At the Boltzmann equation in PET-MAD, on a structure that the potential relaxed and DFT didn't level, Pd3GeO8 in R-3m (temperature: 300) shows a mean lattice thermal conductivity at 300 K by the Boltzmann equation in a learned potential of 45.28 W/(m K), a lattice thermal conductivity in its best direction at 300 K by the Boltzmann equation in a learned potential of 52.46 W/(m K), a lattice thermal conductivity in its worst direction at 300 K by the Boltzmann equation in a learned potential of 41.69 W/(m K), a ratio of the best direction's lattice thermal conductivity to the worst's at 300 K by the Boltzmann equation in a learned potential of 1.26, a mean lattice thermal conductivity with one isotope of each element at 300 K by the Boltzmann equation in a learned potential of 48.49 W/(m K) and a mean width of the phonons, as a share of their frequency, at 300 K by the Boltzmann equation in a learned potential of 0.40 %.
According to Boltzmann equation in PET-OMat, on a structure that the potential relaxed and DFT didn't, CrTaSiO6 in P-31c, #163 (temperature: 300) has a mean lattice thermal conductivity at 300 K by the Boltzmann equation in a learned potential of 18.66 W/(m K), a lattice thermal conductivity in its best direction at 300 K by the Boltzmann equation in a learned potential of 18.91 W/(m K), a lattice thermal conductivity in its worst direction at 300 K by the Boltzmann equation in a learned potential of 18.53 W/(m K), a ratio of the best direction's lattice thermal conductivity to the worst's at 300 K by the Boltzmann equation in a learned potential of 1.02, a mean lattice thermal conductivity with one isotope of each element at 300 K by the Boltzmann equation in a learned potential of 18.73 W/(m K) and a mean width of the phonons, as a share of their frequency, at 300 K by the Boltzmann equation in a learned potential of 0.83 %.
At the Boltzmann equation in PET-MAD, on a structure that the potential relaxed and DFT didn't level, TcAlGe in P4/mmm, #123 (temperature: 300) shows a mean lattice thermal conductivity at 300 K by the Boltzmann equation in a learned potential of 11.95 W/(m K), a lattice thermal conductivity in its best direction at 300 K by the Boltzmann equation in a learned potential of 12.36 W/(m K), a lattice thermal conductivity in its worst direction at 300 K by the Boltzmann equation in a learned potential of 11.13 W/(m K), a ratio of the best direction's lattice thermal conductivity to the worst's at 300 K by the Boltzmann equation in a learned potential of 1.11, a mean lattice thermal conductivity with one isotope of each element at 300 K by the Boltzmann equation in a learned potential of 12.54 W/(m K) and a mean width of the phonons, as a share of their frequency, at 300 K by the Boltzmann equation in a learned potential of 0.71 %.
At the Boltzmann equation in PET-MAD, on a structure that the potential relaxed and DFT didn't level, CuMgO2 in C2/m, #12 (temperature: 300) shows a mean lattice thermal conductivity at 300 K by the Boltzmann equation in a learned potential of 15.51 W/(m K), a lattice thermal conductivity in its best direction at 300 K by the Boltzmann equation in a learned potential of 17.99 W/(m K), a lattice thermal conductivity in its worst direction at 300 K by the Boltzmann equation in a learned potential of 11.45 W/(m K), a ratio of the best direction's lattice thermal conductivity to the worst's at 300 K by the Boltzmann equation in a learned potential of 1.57, a mean lattice thermal conductivity with one isotope of each element at 300 K by the Boltzmann equation in a learned potential of 15.82 W/(m K) and a mean width of the phonons, as a share of their frequency, at 300 K by the Boltzmann equation in a learned potential of 2.07 %.